Calculated properties

We ran HSE06 on MgPtO₂(OH)₂ (P2₁/c) and found that its theoretical minimum vertical gap between the valence and conduction bands is 3.01 eV. When LuMn₂₆Co₂₇ intermetallic (Pm3̄m) is calculated with GGA-PBEsol, the crystallographic density D_x is 8.71 g/cm^3 and the electronic DOS g(E_F) is 0.87 per eV per atom. When the (0001) surface of Ti3Ag2N2 (R-3m) is calculated with r²SCAN, the vacuum work function is 3.94 eV. We ran r²SCAN on the (113̄) surface of palladium hafnium oxide PdHf₁₅O₃₂ (P1) (remark: may be polar) and found that its E_surf is 1.33 J/m2.